First-principles data

According to PW6B95-D3(BJ)//ωB97X-D3(BJ), the gas-phase protolysis of Ir(hfac)(CO)2 by HI to IrI(CO)2 + H(hfac) (Hhfac: hexafluoroacetylacetone (enol), hfac: hexafluoroacetylacetonate) (remark: the same calculation in ωB97M-V missed its lab check on activation energies; a far lower saddle may exist) has a transition-state enthalpy at 298 K (relative to the separated reactants, singlet path, step 2 of 2) of 24.7 kJ/mol. At the PW6B95-D3(BJ)//ωB97X-D3(BJ) level, the gas-phase ligand exchange Ni(CH2CHCH2)Cp + Al(C2H5)3 → Ni(C2H5)Cp + Al(CH2CHCH2)(C2H5)2 (remark: not checked against measurements; spin-contaminated) shows a transition-state enthalpy at 298 K (relative to the separated reactants, singlet path, step 1 of 2) of 17.5 kJ/mol. According to PW6B95-D3(BJ)//ωB97X-D3(BJ), the ligand exchange Mo(N(CH3)2)4 + SiH2I2 → Mo(N(CH3)2)3I + SiH2IN(CH3)2 in the gas phase (remark: not checked against measurements; part of the path wasn't followed, so the barrier may be higher; one step's saddle wasn't found in DFT) has a transition-state enthalpy at 298 K (relative to the separated reactants, singlet path, step 2 of 2) of -2.4 kJ/mol. According to PW6B95-D3(BJ)//ωB97X-D3(BJ), Ta(NH2)I4 + NH3 → Ta(NH2)2I3 + HI (gas-phase protonolysis) (remark: the same calculation in ωB97M-V missed its lab check on activation energies) has a transition-state enthalpy at 298 K (relative to the separated reactants, singlet path, step 2 of 2) of 28.0 kJ/mol. At the PW6B95-D3(BJ)//ωB97X-D3(BJ) level, the gas-phase reaction Ru(cyclo[CHCHCHCHN])(EtCp) + Si(NH2)4 → Ru(cyclo[CHCHCHCHN])(NH2) + Si(NH2)3(cyclo[C(CH2CH3)CHCHCHCH]) (second reactant: a molecular model of an amino group; surface modeled: silicon nitride) (remark: not checked against measurements) shows a transition-state enthalpy at 298 K (relative to the separated reactants, singlet path, step 1 of 2) of 270.4 kJ/mol. At the PBE0-D3(BJ)//ωB97X-D3(BJ) level, the gas-phase ligand exchange Rh(acac)(cod) + Al(CH3)2Cl → Rh(cod)Cl + Al(acac)(CH3)2 (acac: acetylacetonate, cod: 1,5-cyclooctadiene) (remark: not checked against measurements) shows a transition-state enthalpy at 298 K (relative to the separated reactants, singlet path, step 1 of 2) of -39.2 kJ/mol. According to PBE0-D3(BJ)//ωB97X-D3(BJ), the homogeneous gas reaction in which Mo(CH2CHCHCH2)2 oxidatively adds SiH4 to afford MoH(CH2CHCHCH2)2(SiH3) (remark: the same calculation in ωB97M-V missed its lab check on activation energies; a lower saddle may exist; part of the path wasn't followed, so the barrier may be higher) has a transition-state enthalpy at 298 K (relative to the separated reactants, triplet path) of -18.2 kJ/mol. According to r2SCAN-D4//ωB97X-D3(BJ) (ωB97X-V for some structures), the formation of Ru(SiCl3)Cl(CO)3 from RuCl2(CO)3 and SiCl2 via gas-phase insertion (remark: the same calculation in ωB97M-V missed its lab check on activation energies) has a transition-state enthalpy at 298 K (relative to the separated reactants, singlet path, step 2 of 2) of -219.9 kJ/mol. At the PW6B95-D3(BJ)//ωB97X-D3(BJ) level, the gas-phase ligand exchange Mo((CH3)3CN)2Cl2 + AlH3 → MoH((CH3)3CN)2Cl + AlH2Cl (remark: not checked against measurements) shows a transition-state enthalpy at 298 K (relative to the separated reactants, singlet path, step 2 of 2) of -111.3 kJ/mol. According to PBE0-D3(BJ)//ωB97X-D3(BJ), the gas-phase ligand exchange TaH3Cp2 + AlH3 → TaH4Cp + AlH2Cp (remark: not checked against measurements; part of the path wasn't followed, so the barrier may be higher) has a transition-state enthalpy at 298 K (relative to the separated reactants, singlet path, step 1 of 2) of 20.5 kJ/mol. At the PBE0-D3(BJ)//ωB97X-D3(BJ) level, Rh(acac)(cod) + SiH2Cl2 → Rh(SiHCl2)(cod) + Hacac (gas phase) (Hacac: acetylacetone (enol), acac: acetylacetonate, cod: 1,5-cyclooctadiene) (remark: not checked against measurements) shows a transition-state enthalpy at 298 K (relative to the separated reactants, singlet path, step 1 of 2) of 3.6 kJ/mol. At the ωB97M-V//ωB97X-D3(BJ) level, ScCl3 + SiF4 → ScCl2F + SiClF3 (gas-phase ligand exchange) (remark: not checked against measurements; the saddle lies below the separated products; part of the path wasn't followed, so the barrier may be higher) shows a transition-state enthalpy at 298 K (relative to the separated reactants, singlet path) of 1.6 kJ/mol. According to PW6B95-D3(BJ)//ωB97X-D3(BJ), the gas-phase reaction MoH2Cp2 + Si(OCH3)(OSiH3)3 → MoH(OSi(OSiH3)3)Cp2 + CH4 (second reactant: a molecular model of a methoxy group; surface modeled: silica) (remark: not checked against measurements) has a transition-state enthalpy at 298 K (relative to the separated reactants, singlet path, step 1 of 2) of 255.1 kJ/mol. At the PBE0-D3(BJ)//ωB97X-D3(BJ) level, Co(CH2CHCH2)(CO)3 + TiCl4 → CoCl(CO)3 + Ti(CH2CHCH2)Cl3 (gas-phase ligand exchange) (remark: not checked against measurements) shows a transition-state enthalpy at 298 K (relative to the separated reactants, triplet path, step 2 of 2) of 50.9 kJ/mol. At the PW6B95-D3(BJ)//ωB97X-D3(BJ) level, the gas-phase oxidative addition Rh(EtCp)(CO) + CH4 → RhH(EtCp)(CH3)(CO) (remark: the same calculation in ωB97M-V missed its lab check on activation energies) shows a transition-state enthalpy at 298 K (relative to the separated reactants, singlet path, step 2 of 2) of -14.0 kJ/mol. At the PW6B95-D3(BJ)//ωB97X-D3(BJ) level, the gas-phase protolysis Ti(N(CH3)2)3Cp + HCOOH → Ti(N(CH3)2)2(HCOO)Cp + HN(CH3)2 (remark: the same calculation in ωB97M-V missed its lab check on activation energies; a lower saddle may exist) shows a transition-state enthalpy at 298 K (relative to the separated reactants, singlet path, step 2 of 2) of -54.8 kJ/mol.